- AgBiSCl2 (space group No. 63): r²SCAN+SOC r2SCAN+SOC band gap 0.93 eV
- Ba2Zn(PO4)2 (space group No. 12): r²SCAN+SOC r2SCAN+SOC band gap 4.17 eV
- C14H10BrNO2 (space group No. 2): r²SCAN+SOC r2SCAN+SOC band gap 3.80 eV
- SrRe2O8 (space group No. 164): r²SCAN+SOC r2SCAN+SOC band gap 4.41 eV
- ordered CeTa0.5Nb0.5N3 (space group No. 14): r²SCAN+SOC r2SCAN+SOC band gap 0.42 eV
- PdSe6Cl2 (space group No. 14): r²SCAN+SOC r2SCAN+SOC band gap 1.21 eV
- C8H7BrClNO (space group P21/c): r²SCAN+SOC r2SCAN+SOC band gap 3.62 eV
- ZnGa2Te2Se2 (space group No. 1): r²SCAN+SOC r2SCAN+SOC band gap 1.55 eV